Crystal & Space group & Case & Theory & Remark & Formation energy [eV] \\
\hline
Ga₃In₅P₆Sb₂ & Fmm2, #42 & neutral Cuᵢ defect, 32-atom cell, from the pure elements & vdW-DF & doubtful: it includes the strain energy of another functional's geometry & 2.2 \\
Mo₆BaTe₈ & R3̄, #148 & neutral Mo_Te defect (3-fold site), 30-atom cell, from the pure elements & r2SCAN & - & 3.8 \\
LaAuGa2 & R-3m & neutral La-on-Au antisite, 32-atom cell, from the pure elements & r2SCAN & - & 1.7 \\
Zn₂Cd₂STe₃ & Pm, #6 & neutral Te_S defect, 32-atom cell, from the pure elements & PET-OMat-S (machine-learned potential) & - & 0.5 \\
VCuGa2 & P4/mmm & neutral Ga-on-V antisite, 32-atom cell, from the pure elements & PBEsol & - & 2.3 \\
ZrLi₂Rb₂Te₄ & C2, #5 & neutral Li_Zr defect, 36-atom cell, from the pure elements & r2SCAN & - & 2.9 \\
TaW2Mo & F-43m & neutral Mo-on-W antisite (next to 4 Mo and 4 W), 32-atom cell, from the pure elements & r2SCAN & - & 0.1 \\
Sn₂GeSi & Cm, #8 & neutral v_Ge defect (next to 4 Sn), 24-atom cell, from the pure elements & HSE06 & doubtful: it includes the strain energy of another functional's geometry & 2.1 \\
ZnY₆GeN₈ & P4̄2m, #111 & neutral Geᵢ defect, 32-atom cell, from the pure elements & HSE06 & doubtful: it includes the strain energy of another functional's geometry & -0.1 \\
In₅RuLa & P4/mmm, #123 & neutral v_Ru defect, 28-atom cell, from the pure elements & optB88-vdW & doubtful: it includes the strain energy of another functional's geometry & 0.4 \\
Ge₃Si & C2, #5 & neutral Si_Ge defect (site 5 of 5), 24-atom cell, Ge-rich & MS1 & doubtful: it includes the strain energy of another functional's geometry & -0.6 \\
YSb₄Te₇ & P3̄m1, #164 & neutral Hᵢ defect, 36-atom cell, from the pure elements & MACE-MPA-0 (machine-learned potential) & doubtful: it includes the strain energy of another functional's geometry & 0.4 \\
La2HfZrO7 & Imma & neutral La vacancy (site 2 of 2), 44-atom cell, from the pure elements & PBEsol & - & 13.6 \\
Ta5C2N3 & P-6m2 & neutral N interstitial, 40-atom cell, from the pure elements & SevenNet-0 (machine-learned potential) & - & 0.5 \\
Sr₄As₂Te & I4₁/amd, #141 & neutral v_As defect, 28-atom cell, from the pure elements & SevenNet-0 (machine-learned potential) & - & 2.0 \\
InBa₂Te₄ & P2₁/m, #11 & neutral In_Te defect (site 2 of 3), 28-atom cell, from the pure elements & r2SCAN+D4 & doubtful: it includes the strain energy of another functional's geometry & 2.2 \\
BiSnAg₄ & F4̄3m, #216 & neutral v_Sn defect, 24-atom cell, from the pure elements & PET-MAD-S 1.6 (machine-learned potential) & - & 0.3 \\
AuNi₄Sc & F4̄3m, #216 & neutral v_Au defect, 24-atom cell, from the pure elements & PBEsol & - & 2.4 \\
Y3Pd2In3 & P31m & neutral Y-on-In antisite, 24-atom cell, from the pure elements & AM05 & doubtful: it includes the strain energy of another functional's geometry & 0.7 \\
Hg₃CdSeTe₃ & Amm2, #38 & neutral Hg_Se defect, 32-atom cell, from the pure elements & PBEsol & - & 1.7 \\
Na₃Rb₂Br₅ & C2/m, #12 & neutral v_Rb defect, 30-atom cell, from the pure elements & PBEsol & - & 4.7 \\
tetragonal palladium oxide & P4₂/mmc, #131 & neutral Fᵢ defect, 32-atom cell, O-rich & WC & doubtful: it includes the strain energy of another functional's geometry & -0.2 \\
V13Pd3 & Amm2 & neutral V vacancy (site 4 of 7), 32-atom cell, V-rich & PET-MAD-S 1.6 (machine-learned potential) & - & 2.9 \\
NaAuO2 & Cmcm & neutral O interstitial, 48-atom cell, from the pure elements & vdW-DF2 & doubtful: it includes the strain energy of another functional's geometry & 1.2 \\